Crystal  Case  Functional  Remark  Em for migration 10 Å away from the lowest-energy site [eV]
extra cobalt atom in amorphous SiOₓ where x = 1.5  q = 0 e, averaged over the simulation cells  r2SCAN  not checked against measurements; the glass is a bond-switching model  1.77
Co atom dissolved interstitially in amorphous Y2Si2O7  q = +2 e, averaged over the simulation cells  PBEsol on r2SCAN geometries  not checked against measurements; a learned potential made the glass; a lower path may be missing  2.42
Co atom dissolved interstitially in amorphous Na2Si2O5  q = +2 e, averaged over the simulation cells  DD-PBE0 on r2SCAN geometries  not checked against measurements; a learned potential made the glass; a lower path may be missing  2.02
Ir atom dissolved interstitially in amorphous Na2Si2O5  q = +2 e, averaged over the simulation cells  r2SCAN  not checked against measurements; a learned potential made the glass; a lower path may be missing  3.24